DFT results

## one F atom replacing one O atom in a-InGaZnO₄ at a reduced density of 4.75 g/cm³, O site with initial bond lengths O–Ga = 1.84 and 2.02 Å, O–In = 2.25 Å, O–Zn = 2.35 Å
HSE results
remark: a learned potential made the glass; not checked against measurements; one site in one model
reaction energy ΔE for V_O (charge 0) + ½F₂ → filled site (charge +1) with E_F at the conduction band minimum (negative if favourable): -4.67 eV

## N_O defect in a-In-Ga-Zn-O with a cation ratio of In:Ga:Zn = 2:3:1, O site with initial bond lengths O–Ga = 1.88 and 2.02 Å, O–Zn = 2.12 Å, O–In = 2.22 Å
DD-PBE0 results
remark: a learned potential made the glass; not checked against measurements, and a related check on crystals missed; one site in one model
reaction energy ΔE for V_O (charge 0) + ½N₂ → filled site (charge -1) with E_F at the conduction band minimum (negative if favourable): -1.02 eV
reaction energy ΔE for V_O (charge +2) + ½N₂ → filled site (charge -1) with E_F at the conduction band minimum (negative if favourable): -1.37 eV